Computed values

Zr₃CN₂ (space group Immm) | r²SCAN | theoretical electronic band gap 0.00 eV